DFT results

crystal	case	theory	remark	result
amorphous HfO₂ film surface with an areal OH density of 6.7/nm²	(cyclopentadienyl)trimethoxohafnium adsorbed on a full inhibitor layer of (dimethylamino)trimethylsilane (bound by SiMe3(NMe2) + H* → SiC3H9* + C2H7N; 2.5 per nm²), supercell area of 1.19 nm²	r²SCAN+rVV10	not checked against measurements; one patch of a glass that a learned potential made	molecular adsorption energy (negative if bound) -0.90 eV
SiO₂(101) (α-cristobalite, 4.9 single SiOH/nm²)	(cyclopentadienyl)tris(dimethylamido)hafnium adsorbed, cell footprint 1.63 nm², gas pressure set to 10 Pa	transition-state theory on ωB97M-V//r²SCAN+rVV10	not checked against measurements	log10 of the equilibrium fractional coverage by the intact molecule, ignoring reactions (250 °C) -5.7
clean Cu(111)	(1-ethyl-1,4-cyclohexadiene)(ethylbenzene)ruthenium adsorbed, cell footprint 1.48 nm², gas pressure set to 10 Pa	transition-state theory on rev-vdW-DF2//r²SCAN+rVV10	this method missed its lab check on desorption	log10 of the equilibrium fractional coverage by the intact molecule, ignoring reactions (250 °C) -5.1
W(110)-(2×1)-O (0.5 ML, threefold hollow sites)	reaction MoOCl4 → MoCl2* + O* + Cl* + Cl* (in which further bonds part too), supercell area of 1.13 nm²	RPBE//r²SCAN+rVV10	not checked against measurements	reaction energy (from the separated reactants to the adsorbed products) -1.95 eV